DFT results

[DFT-PBEsol] Al3Cu2 in P-3m1, #164, [1-100] axis strained uniaxially by +2.4%: calculated band gap = 0.00 eV